Simulation summary

crystal; symmetry; system; functional; formation energy [eV/atom]; observed
Mo6ThTe6Se2; R-3; -; r2SCAN+rVV10; -0.58; -
Be2MgCl6; Pbcn; -; HSE; -1.63; -
TaHfN2; P6_3/mmc; -; r²SCAN; -1.49; -
InV7O18; C2; -; r2SCAN+U; -2.28; -
Ga3AsS3; Cm; -; r2SCAN+rVV10; -0.68; -
ScDySe3; Pnma; -; r2SCANh; -2.12; -
Ga2Mg6N; P4/mbm; without spin polarization; r²SCAN; -0.32; -
hexagonal dilithium peroxide; P6_3/mmc; -; rev-vdW-DF2; -1.55; formation enthalpy -634.3 kJ/mol (298.15 K)
Ru3FeSi4; R3; -; r²SCAN; -0.54; -
Pd25Ge9; P-3; -; r²SCAN; -0.44; -
manganese(II) orthogermanate; Fd-3m; -; r2SCAN+U; -2.00; -
Ni4SiP7; R3; -; r²SCAN; -0.35; -
Pb2SiAs; P-3m1; -; optB86b-vdW; 0.03; -
Mg3Hf5N8; R-3m; -; r²SCAN; -1.76; -
Sc2Tc3Ni; R-3m; -; r²SCAN; -0.35; -
Nd2Ca2O3N; R-3m; -; r²SCAN; -2.77; -
Nb4Zr; I4/m; -; r²SCAN; 0.05; -
Rh2CrFe2LiO8; P4_32_12; -; r2SCAN+U; -1.64; -
Pb4MnTi3O12; I4mm; -; r²SCAN; -2.32; -
SnCu8Mg3; R3m; -; r²SCAN; -0.11; -
AlGa2P3; I-4m2; -; r²SCAN; -0.60; -
Ga6N; Immm; -; HSE; 0.08; -
CdTe4; P3_121; -; r2SCAN+rVV10; -0.15; -
scandium nickel borocarbide; Cmcm; -; r²SCAN; -0.41; -
GaZnYLaGeAsO2; R3m; -; r²SCAN; -1.89; -
Fe2TiO5; P-1; -; r2SCAN+U; -2.27; Fe2TiO5 (pseudobrookite, Cmcm): formation enthalpy -1753.5 kJ/mol (298 K)
Mg7NaK6H8F13; Pmm2; -; r²SCAN; -2.33; -
BaSn3; P63/mmc; -; r²SCAN; -0.49; formation enthalpy -189 kJ/mol, or -0.49 eV/atom (relative to gray tin)
bismuth disulfide; C2/m; -; r2SCAN+rVV10; -0.37; -
TmSiO; R-3m; -; r²SCAN; -2.43; -
MoCo2Te6; P-31m; -; r²SCAN; -0.12; -
zirconium(IV) molybdate; P-3m1; -; r²SCAN; -2.53; -